Computed values

At the r²SCAN level, orthorhombic Tb2CuGe6 (Amm2) shows a mean Bader charge (Tb) of 1.52 e, a mean Bader charge (Cu) of -0.38 e and a mean Bader charge (Ge) of -0.44 e. At the r²SCAN level, orthorhombic NiPdPtAl (Pmmm) shows a mean Bader charge (Ni) of 0.11 e, a mean Bader charge (Pd) of -0.74 e, a mean Bader charge (Pt) of -1.41 e and a mean Bader charge (Al) of 2.04 e. According to r²SCAN, barentsite (Na7Al(CO3)2(HCO3)2F4) has a mean Bader charge (Na) of 0.90 e, a mean Bader charge (Al) of 2.63 e, a mean Bader charge (H) of 0.65 e, a mean Bader charge (C) of 2.36 e, a mean Bader charge (O) of -1.34 e and a mean Bader charge (F) of -0.89 e. At the r²SCAN level, monoclinic Tl2Cu2NpS4 (C2/m) shows a mean Bader charge (Tl) of 0.62 e, a mean Bader charge (Cu) of 0.48 e, a mean Bader charge (Np) of 1.96 e and a mean Bader charge (S) of -1.04 e. According to r²SCAN, tetragonal Y8Sn5P (I-4) has a mean Bader charge (Y) of 1.56 e, a mean Bader charge (Sn) of -2.09 e and a mean Bader charge (P) of -2.04 e. At the r²SCAN level, Sr2Au5Al (I4mm) shows a mean Bader charge (Sr) of 1.48 e, a mean Bader charge (Au) of -0.99 e and a mean Bader charge (Al) of 1.97 e. At the r²SCAN level, cubic V6RhSn (Pm-3) shows a mean Bader charge (V) of 0.53 e, a mean Bader charge (Rh) of -1.93 e and a mean Bader charge (Sn) of -1.26 e. According to r²SCAN, rhombohedral La2Pt6InB (R-3m) has a mean Bader charge (La) of 1.69 e, a mean Bader charge (Pt) of -0.73 e, a mean Bader charge (In) of 0.66 e and a mean Bader charge (B) of 0.36 e. At the r²SCAN level, In5Bi (C2/m) shows a mean Bader charge (In) of 0.05 e and a mean Bader charge (Bi) of -0.26 e. At the r²SCAN level, tetragonal PaCo2Ni (P4/mmm) shows a mean Bader charge (Pa) of 1.13 e, a mean Bader charge (Co) of -0.36 e and a mean Bader charge (Ni) of -0.42 e. According to r²SCAN, tetragonal Zr3VFe4 (P4/mmm) has a mean Bader charge (Zr) of 1.21 e, a mean Bader charge (V) of 0.74 e and a mean Bader charge (Fe) of -1.10 e. At the r²SCAN level, cubic CuMn4S8 (F-43m) shows a mean Bader charge (Cu) of 0.62 e, a mean Bader charge (Mn) of 1.35 e and a mean Bader charge (S) of -0.75 e. According to r²SCAN, iridarsenite (IrAs2) has a mean Bader charge (Ir) of -0.27 e and a mean Bader charge (As) of 0.13 e. At the r2SCAN+U level, Cs4Pu3Si4O17 (P1) shows a mean Bader charge (Cs) of 0.89 e, a mean Bader charge (Pu) of 2.67 e, a mean Bader charge (Si) of 3.31 e and a mean Bader charge (O) of -1.46 e. According to r²SCAN, orthorhombic ScMg3Au2 (Pmc21) has a mean Bader charge (Sc) of 1.57 e, a mean Bader charge (Mg) of 1.50 e and a mean Bader charge (Au) of -3.04 e. At the r²SCAN level, tetragonal Zr2Cu2GeSiAs2 (P-4m2) shows a mean Bader charge (Zr) of 1.60 e, a mean Bader charge (Cu) of 0.11 e, a mean Bader charge (Ge) of -0.71 e, a mean Bader charge (Si) of -0.53 e and a mean Bader charge (As) of -1.10 e. At the r²SCAN level, monoclinic AgSbSO2F6 (P21/c) shows a mean Bader charge (Ag) of 0.88 e, a mean Bader charge (Sb) of 3.39 e, a mean Bader charge (S) of 2.51 e, a mean Bader charge (O) of -1.24 e and a mean Bader charge (F) of -0.72 e. At the r²SCAN level, hexagonal Ba2NiCuP2 (P-6m2) shows a mean Bader charge (Ba) of 1.27 e, a mean Bader charge (Ni) of -0.16 e, a mean Bader charge (Cu) of 0.00 e and a mean Bader charge (P) of -1.19 e. At the r2SCAN+rVV10 level, Cs3NaSb2 (C2/c) shows a mean Bader charge (Cs) of 0.65 e, a mean Bader charge (Na) of 0.78 e and a mean Bader charge (Sb) of -1.36 e. At the r²SCAN level, tetragonal Co2Ge (P4/nmm) shows a mean Bader charge (Co) of 0.07 e and a mean Bader charge (Ge) of -0.14 e. At the r²SCAN level, tetragonal YGaGe (I41md) shows a mean Bader charge (Y) of 1.60 e, a mean Bader charge (Ga) of -0.49 e and a mean Bader charge (Ge) of -1.11 e. At the r²SCAN level, monoclinic NiPtZn (C2/m) shows a mean Bader charge (Ni) of 0.19 e, a mean Bader charge (Pt) of -0.74 e and a mean Bader charge (Zn) of 0.55 e. At the r2SCAN+rVV10 level, monoclinic La6IrBr11 (C2/m) shows a mean Bader charge (La) of 1.74 e, a mean Bader charge (Ir) of -2.45 e and a mean Bader charge (Br) of -0.72 e. At the r²SCAN level, triclinic CrAu6Zn2 (P-1) shows a mean Bader charge (Cr) of 0.97 e, a mean Bader charge (Au) of -0.37 e and a mean Bader charge (Zn) of 0.64 e. According to r²SCAN, cubic Mg3PtN (Pm-3m) has a mean Bader charge (Mg) of 1.65 e, a mean Bader charge (Pt) of -2.54 e and a mean Bader charge (N) of -2.40 e. According to r²SCAN, monoclinic Th2CoAu (P21/m) has a mean Bader charge (Th) of 1.43 e, a mean Bader charge (Co) of -1.45 e and a mean Bader charge (Au) of -1.40 e. According to r²SCAN, La2Ag2Zn15 (R-3m) has a mean Bader charge (La) of 1.42 e, a mean Bader charge (Ag) of -0.38 e and a mean Bader charge (Zn) of -0.14 e. At the r²SCAN level, cubic ScFe4Sn (F-43m) shows a mean Bader charge (Sc) of 1.49 e, a mean Bader charge (Fe) of -0.29 e and a mean Bader charge (Sn) of -0.35 e. According to r²SCAN, orthorhombic Ba3Rh2Ga9 (Immm) has a mean Bader charge (Ba) of 1.20 e, a mean Bader charge (Rh) of -0.91 e and a mean Bader charge (Ga) of -0.20 e. According to r²SCAN, monoclinic BaCm2Si3O10 (P21/m) has a mean Bader charge (Ba) of 1.67 e, a mean Bader charge (Cm) of 2.20 e, a mean Bader charge (Si) of 3.31 e and a mean Bader charge (O) of -1.60 e. At the r2SCAN+U level, tetragonal K2NaVOF5 (I4mm) shows a mean Bader charge (K) of 0.90 e, a mean Bader charge (Na) of 0.90 e, a mean Bader charge (V) of 2.28 e, a mean Bader charge (O) of -1.00 e and a mean Bader charge (F) of -0.79 e. According to r²SCAN, rhombohedral Ca3Y3AgS8 (R-3m) has a mean Bader charge (Ag) of 0.43 e, a mean Bader charge (Ca) of 1.53 e, a mean Bader charge (Y) of 2.03 e and a mean Bader charge (S) of -1.39 e.